Simulation summary

crystal, case, functional, remark, phonon thermal conductivity degradation (T = 300 K) [%], added lattice thermal resistivity Δ(1/κL) at 300 K [m K/kW]
4H-silicon carbide, "oxygen in an interstitial position, 4H polytype, neutral, 1e20 defects/cm³, averaged over directions", r2SCAN + T-matrix and Boltzmann transport, "this method missed its lab check; rough, as an atom is too loosely held to be harmonic; its structure depends on the supercell's size", 37, 1.4